DFT results

With PBEsol, we obtain for the (10-10) surface of Sc6IrSb2 (P-62m) (13.2 Å film) a work function of 3.31 eV.

With r2SCAN, we obtain for a (110)-oriented surface of tetragonal TiAu2Cu (P4/mmm, tetragonal) (6.3 Å film) a work function of 4.47 eV.

Calculations on a (11-20)-cut slab of LaTaSi3 (about 9 Å thick (on the ordered crystal's own axes), with Sn for the outermost Si) with rev-vdW-DF2 yield a work function of 4.24 eV.

Calculations on a (110)-oriented surface of cubic LaAuSn (F-43m, cubic) (7.3 Å film) with HSE06 yield a work function of 3.76 eV.

Calculations on a (100)-cut slab of Zr2AlSi2 (about 8 Å thick (on the ordered crystal's own axes), with Sn for the outermost Al) with HSE06 yield a work function of 4.29 eV.

Calculations on a (101) film of RhSn2 (about 11 Å thick, with Pb for the outermost Sn) with MS-PBEl yield a work function of 4.01 eV.

Calculations on a (10-11)-oriented surface of rhombohedral Co3Cu2 (R-3m, rhombohedral) (4.3 Å film) with PBEsol yield a work function of 4.62 eV.

Calculations on a (110)-cut slab of Zr2PdAl (about 11 Å thick, with Si for the outermost Al) with r2SCAN yield a work function of 3.62 eV.

With LDA, we obtain for the (10-10) surface of YGa3Al2 (P-3m1) (11.7 Å film) a work function of 4.37 eV.

Calculations on the (100) surface of NbVB (I4/mmm) (4.9 Å film) with PBEsol yield a work function of 4.08 eV.

Calculations on a (11-20)-oriented surface of hexagonal Ti4SnC2P (P-6m2, hexagonal) (7.9 Å film) with LDA yield a work function of 4.14 eV.

Calculations on a 2D sheet of monoclinic Ta2TiPt2Se10 (Cm, monoclinic) (2 layers) with v2-sregTM yield a work function of 5.24 eV.

Calculations on a (001)-oriented surface of tetragonal Np2Se5 (P42/nmc, tetragonal) (5.2 Å film) with PBEsol yield a work function of 4.41 eV.

With PBEsol, we obtain for a (110)-oriented surface of monoclinic Pt5Ge2 (C2/c, monoclinic) (9.9 Å film) a work function of 5.40 eV.

Calculations on a (001)-oriented surface of tetragonal RuAl3 (P42/mnm, tetragonal) (9.8 Å film) with r2SCAN yield a work function of 3.96 eV.

Calculations on a (100)-cut slab of Sr2IrO3 (about 7 Å thick (on the ordered crystal's own axes), with Cu for the outermost Ir) with optB88-vdW (remark: doubtful) yield a work function of 1.10 eV.

With PBEsol, we obtain for a (100)-oriented surface of orthorhombic Sr3Zn2Sn2 (Immm, orthorhombic) (11.4 Å film) a work function of 3.29 eV.

With r²SCAN+D3(BJ)-ATM, we obtain for a (001)-oriented surface of orthorhombic Ti6CO2 (Pnnm, orthorhombic) (17.8 Å film) a work function of 3.14 eV.

With PBEsol, we obtain for the (11-20) surface of Ba2ZnAl (R3m) (6.7 Å film) a work function of 2.71 eV.

With PBEsol, we obtain for a (001)-oriented surface of cubic V4SbSe8 (F-43m, cubic) (15.3 Å film) a work function of 4.70 eV.

Calculations on the (100) surface of Ag4Al3 (Immm) (6.1 Å film) with v2-sregTM yield a work function of 4.22 eV.

With WC, we obtain for a (110)-oriented surface of tetragonal Mg2RhAu (P4/mmm, tetragonal) (11.4 Å film) a work function of 4.13 eV.

Calculations on a (0001) film of Rh2Co (about 13 Å thick ({111} on the underlying cubic axes), with Ag for the outermost Rh) with HSE12s (remark: doubtful) yield a work function of 4.71 eV.

With HISS, we obtain for the (110) surface of HfZr3CN3 (P4mm) (4.6 Å film) a work function of 2.22 eV.